DFT results

1. TiWPtCu [Pmmm, orthorhombic]: SCAN+rVV10 electronic density of states near the Fermi level (within about 0.2 eV) 0.664 states/eV per atom, Fermi-surface average of v_F 4.530 10⁵ m/s
2. CrRh3 [P63/mmc, hexagonal]: GGA-PBEsol electronic density of states near the Fermi level (within about 0.2 eV) 0.979 states/eV per atom, spin polarization P close to the Fermi level 24.62 %, highest spin magnetic moment among all atomic sites 0.664 μ_B
3. WNbCSi [Pmm2], on the lattice of WMoCSi: MS0 electronic density of states near the Fermi level (within about 0.2 eV) 0.529 states/eV per atom, Fermi-surface average of v_F 3.729 10⁵ m/s
4. W2Mo4RuAg [Pmmm]: optPBE-vdW electronic density of states near the Fermi level (within about 0.2 eV) 1.135 states/eV per atom
5. CrNi2 [P63/mmc]: r2SCAN meta-GGA electronic density of states near the Fermi level (within about 0.2 eV) 1.130 states/eV per atom
6. rhombohedral Ni3C, +1% biaxial strain in the (10-10) plane: HSEsol electronic density of states near the Fermi level (within about 0.2 eV) 0.365 states/eV per atom, strain-induced change in total energy 1.406 meV atom⁻¹, avg. in-plane stress (+ = tension) 2.615 GPa
7. Zr3BC3 [P4/mmm, tetragonal]: GGA-PBEsol electronic density of states near the Fermi level (within about 0.2 eV) 0.234 states/eV per atom, Voigt–Reuss–Hill shear modulus 139.3 GPa, Hill-averaged Young's modulus 342.7 GPa, C11 407.4 GPa, C12 143.6 GPa, C13 73.92 GPa
8. Ca2AuPd [P4/mmm, tetragonal]: HISS+SOC electronic density of states near the Fermi level (within about 0.2 eV) 0.322 states/eV per atom, Fermi-surface average of v_F 7.990 10⁵ m/s
9. rock salt ZrC [Fm-3m, cubic], -1.5% biaxial strain in the (110) plane: r2SCAN meta-GGA electronic density of states near the Fermi level (within about 0.2 eV) 0.132 states/eV per atom, strain-induced change in total energy 9.649 meV atom⁻¹, avg. in-plane stress (+ = tension) -8.096 GPa
10. Nb4CN [C2/m]: revTPSS electronic density of states near the Fermi level (within about 0.2 eV) 0.417 states/eV per atom
11. TaZr2Mn [Immm, orthorhombic]: r²SCAN+rVV10 electronic density of states near the Fermi level (within about 0.2 eV) 0.882 states/eV per atom, Fermi-surface average of v_F 3.593 10⁵ m/s
12. Zr2S2SeTe [P3m1], +1% biaxial strain in the (0001) plane: rVV10 electronic density of states near the Fermi level (within about 0.2 eV) 0.280 states/eV per atom, strain-induced change in total energy 1.732 meV atom⁻¹, avg. in-plane stress (+ = tension) 1.011 GPa
13. LiTiZnGa [Pmmm, orthorhombic]: r2SCAN meta-GGA electronic density of states near the Fermi level (within about 0.2 eV) 0.477 states/eV per atom, Fermi-surface average of v_F 4.260 10⁵ m/s, free-carrier plasma energy averaged over all directions 4.350 eV, direction-averaged ρλ 13.62 10⁻¹⁶ Ω m²
14. Sc2Pd2HgAu [Amm2]: MS-PBEl electronic density of states near the Fermi level (within about 0.2 eV) 0.460 states/eV per atom
15. TiMo2 [Cmcm]: MS-PBEl electronic density of states near the Fermi level (within about 0.2 eV) 0.853 states/eV per atom
16. HfTiGaC [P-3m1, trigonal]: r2SCAN meta-GGA electronic density of states near the Fermi level (within about 0.2 eV) 0.309 states/eV per atom